Q: What does r2SCAN+rVV10 give for the (100) surface of SrCo2Ga5 in Immm (9.9 Å film)?
A: The surface energy is 1.45 J m⁻².

Q: What does HSE give for the (010) surface of Hf3Ti2C2N3 in Imm2 (8.9 Å film) (remark: doubtful: it includes the strain energy of another functional's geometry)?
A: The surface energy is 1.55 J m⁻².

Task: estimate the GGA-PBEsol result for the Nb8Mo (100) surface in I4/mmm, No. 139 (9.8 Å film).
Answer: surface energy 2.66 J m⁻²

Q: What does GGA-PBEsol give for the NbCoCuIn (110) surface in F-43m, No. 216 (8.7 Å film)?
A: The surface energy is 1.88 J m⁻².

Task: estimate the PET-OMat-S (machine-learned potential) result for the RhAsS (001) surface in P213, No. 198 (8.6 Å film).
Answer: surface energy 1.00 J m⁻²

Q: What does r²SCAN give for the MgV4GaC2 (11-20) surface in P-6m2, No. 187 (7.3 Å film)?
A: The surface energy is 2.65 J m⁻².

Q: What does PET-MAD-S 1.6 (machine-learned potential) give for the (10-10) surface of HfTiN2 in P-3m1 (3.6 Å film)?
A: The surface energy is 2.93 J m⁻².

Q: What does LDA give for the Pu2Pd2In (100) surface in P4/mbm, No. 127 (11.1 Å film) (remark: not the ground state; doubtful: it includes the strain energy of another functional's geometry)?
A: The surface energy is 1.56 J m⁻².

Task: estimate the GGA-PBEsol result for the Ca3Ag2Zn (101) surface in P4/mmm, No. 123 (3.4 Å film).
Answer: surface energy 0.88 J m⁻²

Q: What does r²SCAN give for the (101) surface of Nb2MoGa2 in P4/mbm (6.2 Å film)?
A: The surface energy is 2.37 J m⁻².

Q: What does MACE-MPA-0 (machine-learned potential) give for the (110) surface of Y5GaAl4 in P4/mmm (10.1 Å film)?
A: The surface energy is 1.13 J m⁻².

Task: estimate the HSE result for the SrCa8Pd6 (0001) surface in R-3, No. 148 (12.0 Å film) (remark: doubtful: it includes the strain energy of another functional's geometry).
Answer: surface energy 0.47 J m⁻²

Task: estimate the r²SCAN result for the (10-11) surface of Fe2Sb3 in R-3c (5.2 Å film) (remark: doubtful: it includes the strain energy of another functional's geometry).
Answer: surface energy 0.33 J m⁻²

Q: What does r²SCAN give for the (10-11) surface of V4C3 in R-3m (7.5 Å film)?
A: The surface energy is 3.57 J m⁻².

Task: estimate the MACE-MPA-0 (machine-learned potential) result for the Sc3PtZn3Si2 (10-10) surface in P-62m, No. 189 (11.3 Å film).
Answer: surface energy 1.50 J m⁻²

Q: What does HSE give for the WCr3 (110) surface in Fm-3m, No. 225 (4.1 Å film) (remark: doubtful: it includes the strain energy of another functional's geometry)?
A: The surface energy is 3.52 J m⁻².